{"formula": "initially bare monoclinic HfO2(-111), after replacing 6.9 O per nm² by 2 Br each", "case": "removal of one surface atom as HfBr4(g), 1.31 nm² cell", "xc": "rev-vdW-DF2//r²SCAN+rVV10", "remark": "not checked against measurements; a rebuilt layer, which a real surface needn't reach; an upper bound", "E_rem, lowest value among the sites found, any ligands sourced from the surface [eV]": 0.23}
{"formula": "initially bare NiAl(110), after adsorbing 26.0 H per nm²", "case": "removal of one surface atom as Ni(g), 0.92 nm² cell", "xc": "RPBE//r²SCAN+rVV10", "remark": "not checked against measurements; a rebuilt layer, which a real surface needn't reach; an upper bound", "E_rem, lowest value among the sites found, any ligands sourced from the surface [eV]": 4.71}
{"formula": "clean Al(100) surface after uptake of 9.4 Cl atoms/nm²", "case": "removal of one surface atom as AlCl3(g), 1.27 nm² cell", "xc": "r²SCAN+rVV10", "remark": "not checked against measurements; a rebuilt layer, which a real surface needn't reach; an upper bound", "E_rem, lowest value among the sites found, any ligands sourced from the surface [eV]": 1.19}
{"formula": "Cl-terminated Si(111) (one Cl per top Si atom) with 7.8 Cl per nm² replaced by F", "case": "removal of one surface atom as SiF2(g), 1.15 nm² cell", "xc": "HSE06//r²SCAN+rVV10", "remark": "not checked against measurements; an upper bound", "E_rem, lowest value among the sites found, any ligands sourced from the surface [eV]": 5.09}
{"formula": "initially bare Si0.5Ge0.5(100), with buckled dimers (p(2×2)), after adsorbing 9.8 F per nm²", "case": "removal of one surface atom as SiF3(g), 1.23 nm² cell", "xc": "rev-vdW-DF2//r²SCAN+rVV10", "remark": "not checked against measurements; a rebuilt layer, which a real surface needn't reach; an upper bound; one random arrangement of the alloy", "E_rem, lowest value among the sites found, any ligands sourced from the surface [eV]": 2.70}
{"formula": "initially bare anatase TiO2(101) surface at an adsorbed HCl coverage of 3.4 nm⁻²", "case": "removal of one surface atom as H2O(g), 1.16 nm² cell", "xc": "HSE06//r²SCAN+rVV10", "remark": "not checked against measurements; an upper bound", "E_rem, lowest value among the sites found, any ligands sourced from the surface [eV]": 1.25}
{"formula": "clean Cu(110) surface after uptake of 22.3 F atoms/nm²", "case": "removal of one surface atom as CuF2(g), 0.72 nm² cell", "xc": "rev-vdW-DF2//r²SCAN+rVV10", "remark": "not checked against measurements; a rebuilt layer, which a real surface needn't reach; an upper bound", "E_rem, lowest value among the sites found, any ligands sourced from the surface [eV]": 2.05}
{"formula": "NH2/NH3-terminated AlN(0001) (3:1, one ligand on every top Al) after HF adsorption at 1.0 nm⁻²", "case": "removal of one surface atom as NH3(g), 1.00 nm² cell", "xc": "rev-vdW-DF2//r²SCAN+rVV10", "remark": "not checked against measurements; an upper bound; the polar slab has an unscreened field", "E_rem, lowest value among the sites found, any ligands sourced from the surface [eV]": 0.32}
{"formula": "amorphous InGaZnO4 with 7.7 HBr nm⁻² adsorbed on the clean surface", "case": "removal of one surface atom as GaBr3(g), 1.16 nm² cell", "xc": "RPBE//r²SCAN+rVV10", "remark": "not checked against measurements; a rebuilt layer, which a real surface needn't reach; an upper bound; one patch of a glass that a learned potential made", "E_rem, lowest value among the sites found, any ligands sourced from the surface [eV]": -0.04}
{"formula": "α-cristobalite SiO2(101) with 4.9 F per nm², after adsorbing 2.5 HF per nm²", "case": "removal of one surface atom as H2O(g), 1.63 nm² cell", "xc": "HSE06//r²SCAN+rVV10", "remark": "not checked against measurements; a rebuilt layer, which a real surface needn't reach; an upper bound", "E_rem, lowest value among the sites found, any ligands sourced from the surface [eV]": 3.85}
{"formula": "hydroxylated α-Al2O3(0001), with 15.3 bridging OH per nm², after replacing 15.3 OH per nm² by Cl", "case": "removal of one surface atom as AlCl3(g), 1.37 nm² cell", "xc": "r²SCAN+rVV10", "remark": "not checked against measurements; a rebuilt layer, which a real surface needn't reach; an upper bound", "E_rem, lowest value among the sites found, any ligands sourced from the surface [eV]": 1.05}
{"formula": "Cl-covered InP(110) at a coverage of 1.4 Cl atoms/nm², starting from the clean surface", "case": "removal of one surface atom as InCl(g), 1.47 nm² cell", "xc": "HSE06//r²SCAN+rVV10", "remark": "not checked against measurements; an upper bound", "E_rem, lowest value among the sites found, any ligands sourced from the surface [eV]": 2.42}